First-principles data

## Sc$_5$In$_3$ in No. 193
r²SCAN results
electrons per atom (filled shells, Sc 3d): 1.7
band centre from the Fermi level (filled shells, Sc 3d): -0.99 eV
electrons per atom (filled shells, In 5s): 1.3
band centre from the Fermi level (filled shells, In 5s): -5.53 eV
electrons per atom (filled shells, In 5p): 2.8
band centre from the Fermi level (filled shells, In 5p): -1.61 eV

## Ba$_3$Zn$_2$Ga$_9$ in No. 71
r²SCAN results
electrons per atom (filled shells, Ba 5p): 5.9
band centre from the Fermi level (filled shells, Ba 5p): -13.50 eV
electrons per atom (filled shells, Zn 3d): 10
band centre from the Fermi level (filled shells, Zn 3d): -7.53 eV
electrons per atom (filled shells, Ga 4s): 1.3
band centre from the Fermi level (filled shells, Ga 4s): -6.08 eV

## CoTiWO$_6$ in No. 163
r2SCAN+U results
electrons per atom (filled shells, Co 3d): 7.1
band centre from the valence band top (filled shells, Co 3d): -2.31 eV
electrons per atom (filled shells, Ti 3d): 1.9
band centre from the valence band top (filled shells, Ti 3d): -3.58 eV
electrons per atom (filled shells, W 5d): 2.9
band centre from the valence band top (filled shells, W 5d): -4.70 eV

## Ni6InSi in P4/mmm
r²SCAN results
electrons per atom (filled shells, Ni 3d): 8.9
band centre from the Fermi level (filled shells, Ni 3d): -1.94 eV
electrons per atom (filled shells, In 5s): 1.3
band centre from the Fermi level (filled shells, In 5s): -6.67 eV
electrons per atom (filled shells, In 5p): 2.4
band centre from the Fermi level (filled shells, In 5p): -4.10 eV

## La$_4$Ni$_2$Pd in No. 9
r²SCAN results
electrons per atom (filled shells, Pd 4d): 9.2
band centre from the Fermi level (filled shells, Pd 4d): -3.39 eV

## LaF3 in P63cm
r²SCAN results
electrons per atom (filled shells, La 5d): 0.9
band centre from the valence band top (filled shells, La 5d): -2.16 eV
electrons per atom (filled shells, La 4f): 0.2
band centre from the valence band top (filled shells, La 4f): -1.39 eV
electrons per atom (filled shells, F 2p): 5.5
band centre from the valence band top (filled shells, F 2p): -1.32 eV

## La$_2$Ru$_2$Ge$_2$C in No. 12
r²SCAN results
electrons per atom (filled shells, La 5d): 2.1
band centre from the Fermi level (filled shells, La 5d): -2.56 eV
electrons per atom (filled shells, La 4f): 0.2
band centre from the Fermi level (filled shells, La 4f): -2.00 eV
electrons per atom (filled shells, Ru 4d): 7.2
band centre from the Fermi level (filled shells, Ru 4d): -2.88 eV

## Cu$_5$(SeO$_3$)$_4$Cl$_2$ in No. 14
r2SCAN+U results
electrons per atom (filled shells, O 2p): 5.0
band centre from the valence band top (filled shells, O 2p): -3.08 eV

## Hf$_2$AlSi$_3$ in No. 38
r²SCAN results
electrons per atom (filled shells, Hf 5d): 3.4
band centre from the Fermi level (filled shells, Hf 5d): -2.77 eV
electrons per atom (filled shells, Al 3p): 2.1
band centre from the Fermi level (filled shells, Al 3p): -3.95 eV
electrons per atom (filled shells, Si 3p): 2.8
band centre from the Fermi level (filled shells, Si 3p): -3.73 eV

## Hf$_3$Zr$_3$CoAl$_2$ in No. 189
r²SCAN results
electrons per atom (filled shells, Al 3p): 2.4
band centre from the Fermi level (filled shells, Al 3p): -1.98 eV

## Y$_5$Rh$_4$Pd in No. 123
r²SCAN results
electrons per atom (filled shells, Y 4d): 2.0
band centre from the Fermi level (filled shells, Y 4d): -2.55 eV
electrons per atom (filled shells, Rh 4d): 8.4
band centre from the Fermi level (filled shells, Rh 4d): -2.48 eV
electrons per atom (filled shells, Pd 4d): 9.3
band centre from the Fermi level (filled shells, Pd 4d): -3.45 eV

## La$_2$CuGa$_{10}$ in No. 139
r²SCAN results
electrons per atom (filled shells, Ga 4s): 1.0
band centre from the Fermi level (filled shells, Ga 4s): -7.02 eV
electrons per atom (filled shells, Ga 4p): 2.1
band centre from the Fermi level (filled shells, Ga 4p): -3.86 eV

## AlAsSe$_3$ in No. 12
r2SCAN+rVV10 results
electrons per atom (filled shells, Al 3p): 1.7
electrons per atom (filled shells, As 4s): 1.8
band centre from the valence band top (filled shells, As 4s): -10.70 eV
electrons per atom (filled shells, As 4p): 2.9
electrons per atom (filled shells, Se 4p): 4.4
band centre from the valence band top (filled shells, Se 4p): -2.61 eV

## C$_{20}$H$_{24}$Cl$_4$N$_6$Zn$_2$ in No. 2
r2SCAN+rVV10 results
electrons per atom (filled shells, C 2p): 2.8
band centre from the valence band top (filled shells, C 2p): -4.47 eV
electrons per atom (filled shells, Cl 3p): 5.7
band centre from the valence band top (filled shells, Cl 3p): -0.77 eV

## Ag$_5$GaAl$_2$ in No. 55
r²SCAN results
electrons per atom (filled shells, Al 3p): 2.5
band centre from the Fermi level (filled shells, Al 3p): -3.75 eV

## La$_2$TiRh$_4$Sb$_3$ in No. 115
r²SCAN results
electrons per atom (filled shells, La 5d): 2.2
band centre from the Fermi level (filled shells, La 5d): -2.39 eV
electrons per atom (filled shells, La 4f): 0.2
band centre from the Fermi level (filled shells, La 4f): -1.80 eV
electrons per atom (filled shells, Ti 3d): 2.7
band centre from the Fermi level (filled shells, Ti 3d): -1.86 eV

## LaYNi2P2 in P-3m1
r²SCAN results
electrons per atom (filled shells, P 3p): 3.9
band centre from the Fermi level (filled shells, P 3p): -3.75 eV

## CsDy(C$_2$O$_4$)(SO$_4$)·H$_2$O in No. 14
r2SCAN+rVV10 results
electrons per atom (filled shells, C 2p): 1.9
band centre from the valence band top (filled shells, C 2p): -6.32 eV
electrons per atom (filled shells, S 3p): 1.2
band centre from the valence band top (filled shells, S 3p): -5.91 eV
electrons per atom (filled shells, O 2p): 4.8
band centre from the valence band top (filled shells, O 2p): -3.00 eV

## PtCrSnO$_6$ in No. 102
r²SCAN results
electrons per atom (filled shells, Sn 5p): 0.8
band centre from the valence band top (filled shells, Sn 5p): -5.29 eV
electrons per atom (filled shells, O 2p): 4.9
band centre from the valence band top (filled shells, O 2p): -3.93 eV

## K4I3Cl in Cmmm
r2SCAN+rVV10 results
electrons per atom (filled shells, K 3p): 6.0
band centre from the valence band top (filled shells, K 3p): -12.39 eV
electrons per atom (filled shells, I 5p): 5.7
band centre from the valence band top (filled shells, I 5p): -0.76 eV
electrons per atom (filled shells, Cl 3p): 5.8
band centre from the valence band top (filled shells, Cl 3p): -1.63 eV

## Er$_2$Pd$_2$Pb in No. 127
r²SCAN results
electrons per atom (filled shells, Pb 6p): 2.9
band centre from the Fermi level (filled shells, Pb 6p): -2.64 eV

## BiMn$_2$O$_2$(AsO$_4$) in No. 62
r2SCAN+U results
electrons per atom (filled shells, Bi 6s): 1.7
band centre from the valence band top (filled shells, Bi 6s): -9.34 eV
electrons per atom (filled shells, Bi 6p): 1.4
band centre from the valence band top (filled shells, Bi 6p): -4.34 eV
electrons per atom (filled shells, Mn 3d): 5.2
band centre from the valence band top (filled shells, Mn 3d): -2.68 eV

## BaPtAuSb$_2$ in No. 11
r2SCAN+rVV10 results
electrons per atom (filled shells, Sb 5s): 1.7
band centre from the Fermi level (filled shells, Sb 5s): -9.59 eV
electrons per atom (filled shells, Sb 5p): 3.8
band centre from the Fermi level (filled shells, Sb 5p): -3.42 eV

## ZnIn2Ga9 in P4/mmm
r²SCAN results
electrons per atom (filled shells, Ga 4s): 1.2
band centre from the Fermi level (filled shells, Ga 4s): -5.63 eV
electrons per atom (filled shells, Ga 4p): 2.0
band centre from the Fermi level (filled shells, Ga 4p): -4.05 eV